Computed values

DFT (PBEsol) run on amorphous SiO2 with a surface OH density of 4.1 nm⁻², band of the O-H stretch of hydrogen-bonded OH bonded to Si (the 2nd highest in wavenumber of 3 such; one mode per cell) at the reacting site before the step O-H* + (O)2Hf(NEtMe)2* → (O)3Hf(NEtMe)* + HNEtMe (earlier: Hf(NEtMe)4 binds at O-H and loses NEtMe as HNEtMe, then the grafted group loses NEtMe as HNEtMe to another O-H), 1.5 nm² cell (remark: one small patch, and a learned potential made the glass) finished: average length of the bonds undergoing the stretching vibration = 0.992 angstrom
rev-vdW-DF2 run on clean Ru(0001) surface, band of the N-H stretch of NH bonded to three Ru (one mode per cell) at the reacting site after the step NH2* → NH* + H* (earlier: NH2 is adsorbed alone), 1.0 nm² cell (remark: the product may have lower forms) finished: average length of the bonds undergoing the stretching vibration = 1.029 angstrom
rev-vdW-DF2 run on bare W(110), band of the W-C stretch of CH bonded to two C and W (mixed with the skeletal bend at CH bonded to two C and three W; bend of CH bonded to two C and W; the higher in wavenumber of 2 such; one mode per cell) at the reacting site after the step RuCp2 → Ru(C5H5)* + C5H5*, 1.1 nm² cell (remark: the product may have lower forms) finished: average length of the bonds undergoing the stretching vibration = 2.161 angstrom
r2SCAN+rVV10 run on amorphous InGaZnO4 with 6.9 OH per nm², band of the Ga-O stretch of OH bonded to Ga (the higher in wavenumber of 2 such; one mode per cell) at the reacting site before the step O-H* + O-AlMe2* → (O)2AlMe* + CH4 (earlier: AlMe3 monomer binds at O-H and loses Me as CH4), 1.2 nm² cell (remark: one small patch, and a learned potential made the glass) finished: average length of the bonds undergoing the stretching vibration = 1.792 angstrom
DFT (PBEsol) run on clean Mo(110) surface, band of the antisymmetric Mo-C stretch of C bonded to Co, three Mo and O (the higher in wavenumber of 2 such; one mode per cell) at the reacting site after the step CoCp(CO)2 → Co(C5H5)(CO)* + CO*, 1.1 nm² cell (remark: the product may have lower forms) finished: average length of the bonds undergoing the stretching vibration = 2.122 angstrom
r2SCAN+rVV10 run on bare Ir(111), band of the antisymmetric C-H stretch of CH3 bonded to C (4 modes per cell) at the reacting site after the step ZnEt2 → ZnEt* + Et*, 1.0 nm² cell (remark: the product may have lower forms) finished: average length of the bonds undergoing the stretching vibration = 1.097 angstrom
rev-vdW-DF2 run on β-Si3N4(0001) surface terminated with 6.0 NH2 and 6.0 NH per nm², band of the antisymmetric Hf-N stretch of NH2 bonded to Hf (mixed with the rock of NH2 bonded to Hf; one mode per cell) at the reacting site after the step N-Hf(NH2)(NEtMe)2* + NH3 → N-Hf(NH2)2(NEtMe)* + HNEtMe (earlier: Hf(NEtMe)4 binds at N-H and loses NEtMe as HNEtMe, then NH3 replaces the grafted group's NEtMe with NH2, releasing HNEtMe), 1.5 nm² cell (remark: the product may have lower forms) finished: average length of the bonds undergoing the stretching vibration = 2.095 angstrom
DFT (PBEsol) run on hydroxylated alpha-Al2O3 (0001) carrying 15.3 × 10¹⁴ bridging OH/cm², band of the C-O stretch of CO bonded to Ru (the higher in wavenumber of 2 such; one mode per cell) at the reacting site after the step Ru(dmbd)(CO)3 → Ru(dmbd)(CO)2* + CO (dmbd = 2,3-dimethylbutadiene), 1.4 nm² cell (remark: the product may have lower forms) finished: average length of the bonds undergoing the stretching vibration = 1.166 angstrom
rev-vdW-DF2 run on Si(001)-(2×1):Cl surface, band of the Ge-Si stretch of Si bonded to three Cl and Ge (mixed with the symmetric Si-Cl stretch of Cl bonded to Si; skeletal bend at Si bonded to three Cl and Ge; one mode per cell) at the reacting site after the step SiCl2(g) + Cl* → SiCl3* (at a surface Ge atom next to Si), 2.4 nm² cell (remark: the product may have lower forms) finished: average length of the bonds undergoing the stretching vibration = 2.403 angstrom
rev-vdW-DF2 run on 4H-SiC(0001) with 1 ML of OH atop the surface Si atoms, band of the O-H stretch of weakly hydrogen-bonded OH bonded to Si (3 modes per cell) at the reacting site after the step O-H* + HfCl4 → O-HfCl3* + HCl, 1.0 nm² cell (remark: an idealized termination; the product may have lower forms) finished: average length of the bonds undergoing the stretching vibration = 0.980 angstrom
r2SCAN+rVV10 run on SH/H-terminated Ge(100)-(2×1) (one of each per dimer, all SH on the same side of the dimer row), band of the Hf-Cl stretch of Cl bonded to Hf (the lower in wavenumber of 2 such; one mode per cell) at the reacting site after the step S-H* + HfCl4 → S-HfCl3* + HCl, 1.3 nm² cell (remark: the product may have lower forms) finished: average length of the bonds undergoing the stretching vibration = 2.390 angstrom, longitudinal Cartesian force constant between the bonded atoms = 9.6 eV/Å², contribution of the assigned motion to the band = 75 %
r2SCAN+rVV10 run on hydroxylated monoclinic HfO2(-111), with 2.3 terminal OH and 2.3 bridging OH per nm², band of the O-H stretch of OH bonded to Hf (one mode per cell) at the reacting site before the step O-H* + TiCl4 → O-TiCl3* + HCl, 1.3 nm² cell finished: average length of the bonds undergoing the stretching vibration = 0.961 angstrom, longitudinal Cartesian force constant between the bonded atoms = 49.7 eV/Å²